Calculated properties

According to PBEsol, HfZrPtCo [F4̄3m, #216] has a ΔE_f of -0.60 eV atom⁻¹.